Simulation summary

formula; system; method; remark; result
HBr/m-WO3(001) at a coverage of 5.5 HBr per nm², starting from the clean surface; removal of one surface atom as H2O(g), 1.08 nm² cell; r2SCAN+rVV10; "not checked against measurements; an upper bound"; removal energy (at the easiest site found, with any ligands taken from the surface) 1.12 eV
zinc-blende ZnSe; nearest-neighbor Al_Zn–Li_Zn pair, charge 0, atom: Li with 4 Se at 2.46 to 2.51 Å, part of the defect; r2SCAN ΔSCF; such values missed their lab check, which had only other elements; "core-level Li 1s binding-energy shift (relative to Li on Zn's site at charge -1) 0.42 eV; initial-state part of the Li 1s shift (relative to Li on Zn's site at charge -1) 0.41 eV; final-state (screening) part of the Li 1s shift (relative to Li on Zn's site at charge -1) 0.01 eV"
gallium zinc oxide (amorphous, 1 Ga per 2 Zn); "O atom (bonded to 1 Ga and 2 Zn; 3.01 Å from the defect) at an O vacancy (charge 0; the missing O was bonded to 1 Ga and 2 Zn; nearest metals Ga at 1.5 Å, Zn at 1.5 Å, Zn at 2.1 Å, Ga at 3.2 Å and Zn at 3.4 Å)"; LAK on r2SCAN geometries; "such values missed their lab check; a learned potential made the glass"; quadrupole coupling C_Q of ¹⁷O 3.62 MHz
IGZO; O primary knock-on atom (PKA), layered, Ga/Zn-ordered structure, axes b < a < c, bonded to 3 In and 1 Zn, 182-atom cell at 0 K, kicked about 3° off [100], 60° from pointing at a bonded neighbour, on a line that passes 0.9 Å from the In atom 3.9 Å ahead, one trajectory after a recoil of 14.3 eV; r2SCAN molecular dynamics; -; "time of the highest potential energy 121.4 fs; distance of the struck atom from its site (at the highest potential energy) 4.04 Å; closest Ga-Ga approach in the cell 3.01 Å; closest Ga-In approach in the cell 3.40 Å; closest Ga-O approach in the cell 1.75 Å; closest Ga-Zn approach in the cell 2.82 Å"
O interstitial near the m-HfO2(001)/a-SiO2 interface; 2.2 Å into the monoclinic HfO2 from interface 1, bonded to 2 Hf + 1 O at charge +2, bonded to 2 Hf + 1 Si at charge -2, Fermi level at the VBM of monoclinic HfO2, against O2 molecules; HSE06 hybrid DFT; "one site in one model; the defect moves or rebonds away from this site; not converged with the cell's size; its depth differs with its charge; not checked against measurements"; "formation energy (charge -1) 3.75 eV; formation energy (charge -2) 5.40 eV"
surface reaction CH3CH2I* → C2H5* + I* over Mo(110) in the presence of 2.3 adsorbed acac groups per nm²; 1.75 nm² cell, acac: acetylacetonate; harmonic transition-state theory on rev-vdW-DF2; "this method missed its lab check on clean surfaces' barriers; the layer has a lower arrangement that the search missed"; "log10 of the forward rate constant in s⁻¹ (200 °C) 6.4; log10 of the forward rate constant in s⁻¹ (300 °C) 7.6; log10 of the forward rate constant in s⁻¹ (400 °C) 8.4"
beta-silicon nitride; nearest-neighbor Mg_Si–Ti_Si pair, charge -1, spin 1/2, about C1 symmetry, nucleus: Si with 4 N at 1.72 to 1.74 Å, 1.74 Å from the atom with the most spin, the higher in isotropic coupling's size of 2 such; DD-PBE0 on HSE06 geometries; -; net spin on the atom (in its Voronoi cell) 0.003 electrons
electron-impact fragmentation of gas-phase WOCl4(thf) into the WOCl3(thf)⁺ cation and a neutral chlorine atom, e⁻ + WOCl4(thf) → WOCl3(thf)⁺ + Cl + 2 e⁻; thf: tetrahydrofuran; PBE0-D3(BJ)//ωB97X-D3(BJ); not checked against measurements; thermochemical threshold energy at 0 K 9.97 eV
V_O–2H complex near the interface of the HfO2/SiO2 stack with Si0.75Ge0.25(001) strained to Si; 0.9 Å into the amorphous SiO2 from interface 1, the upper (001) face of Si0.75Ge0.25 against SiO2; HISS; "one site in one model; shallow levels aren't counted"; stable charge across the gap of Si0.75Ge0.25 0.00 e
amorphous-phase GeSe2; reaction Ge-Se + HCl → Ge-Cl + H-Se of one molecule with one Ge-Se bond, at one 2.35 Å bond picked as typical, with the attacked Ge bonded to 4 Se, and the leaving Se to 2 Ge at an angle of 107° to the bond; r2SCAN+rVV10; "barely checked against measurements; a learned potential made the glass; probably about 0.2 eV too low, to judge by coupled cluster on molecules; the highest of 2 saddles"; "transition-state energy (relative to the free gas and the empty glass) 1.15 eV; activation barrier (from the molecule's lowest state beside the bond) 0.84 eV"
subsurface interstitial F under the Si/Ti-terminated Ti5Si3(0001) surface; 2.1 F atoms/nm², most stable site up to 2.15 Å deep; rev-vdW-DF2; not fully relaxed; "height of F above the clean surface's top atoms -1.29 Å; distance from F to the nearest Ti 2.23 Å; Bader charge of F -0.88 e"
cyclo[C(CHCH2)CHCHCHCH] on the Ni/Si-terminated NiSi (010) facet (axis convention b < a < c); -; RPBE//rev-vdW-DF2; the same calculation in rev-vdW-DF2 missed its lab check; formation energy (against CH4(g) and H2(g)) 8.00 eV